Computed values

Within DFT-PBEsol, anatase-type SnO2 is found to have a B0 of 153 GPa. Experimentally, SnO2 (cassiterite, P42/mnm) has a bulk modulus of 218 GPa (isothermal).
gamma-MoC in P-6m2 was studied in DFT-PBEsol, where its ρ × λ parallel to the c axis equals 18.35 10⁻¹⁶ Ω m².
Within DFT-PBEsol, TiRhNiAl in No. 99 is found to have a θD^el of 412.8 K.
Within DFT-PBEsol, half-Heusler ScPdSb in F-43m (remark: without LO-TO splitting) is found to have a highest-frequency Γ mode without LO–TO splitting of 219 1/cm.
Within DFT-PBE, ordered HgTe0.25S0.75 in No. 215 is found to have an enthalpy of formation of -0.17 eV per atom.
Ta2TiC3 in No. 139 was studied in MACE-MPA-0 (machine-learned potential), where its enthalpy of formation equals -0.78 eV per atom.
MoPt2-type VNi2 was studied in WC, where its D(E) averaged from about 0.2 eV below to about 0.2 eV above EF equals 0.842 states/eV per atom and its average vF equals 3.534 10⁵ m/s.
Within DFT-PBEsol, SnAu5 in No. 216 is found to have an enthalpy of formation of 0.08 eV per atom. In experiments on SnAu5 (ζ′, hcp, R32), the formation enthalpy is -34.8 kJ/mol.
rock-salt LaS in No. 225 (-1.6% isotropic strain within the (001) plane) was studied in DFT-r2SCAN, where its D(E) averaged from about 0.2 eV below to about 0.2 eV above EF equals 0.539 states/eV per atom, its average vF equals 7.319 10⁵ m/s, its unscreened plasma energy averaged over polarisation directions equals 5.941 eV, its bare in-plane plasma frequency ωp,ab equals 6.006 eV, its free-carrier plasma energy in the c direction equals 5.811 eV and its product of resistivity and electron mean free path, averaged over directions equals 11.18 10⁻¹⁶ Ω m².
ordered AlP0.5As0.5 in No. 115 was studied in PBEsol on HSE06 bands + SOC (remark: doubtful), where its μh in the basal plane at 300 K equals 156.4 cm²/Vs, its hole mobility μh along [001] at 300 K equals 136.1 cm²/Vs, its hole mobility at 300 K averaged over directions in the strained plane equals 156.4 cm²/Vs and its hole mobility perpendicular to the strained plane at 300 K equals 136.1 cm²/Vs.
Within DFT-PBEsol, B3N2As in No. 119 (+1.6% isotropic strain within the (001) plane) is found to have a B0 of 233 GPa.
Within GW (G0W0@PBE), ordered AlAs0.5Sb0.5 in No. 115 is found to have a theoretical Eg (direct) of 1.390 eV.
HfMoWC2 in No. 160 was studied in MACE-MPA-0 (machine-learned potential), where its Hill-averaged shear modulus GH equals 100.3 GPa, its Hill Young's modulus EH equals 267.5 GPa, its elastic stiffness coefficient c11 equals 430.9 GPa, its elastic stiffness coefficient c12 equals 179.4 GPa, its elastic stiffness coefficient c13 equals 189.7 GPa and its elastic stiffness coefficient c33 equals 438.8 GPa.
B2 PdIn was studied in DFT-PBEsol, where its calculated density equals 10.77 g cm⁻³, its mean nearest-neighbour distance equals 2.809 Å, its unit cell dimension a equals 3.243 Å and its mean distance between the palladium site and the 8 closest atoms equals 2.809 Å. As measured, it has a = 3.249 Å (B2).
rock-salt SrTe in No. 225 (-1.2% isotropic strain within the (110) plane) was studied in WC (remark: doubtful), where its effective mass of electrons equals 0.33 mₑ.
Within DFT-r2SCAN, NaSrAs in No. 189 is found to have a theoretical electronic band gap of 1.54 eV.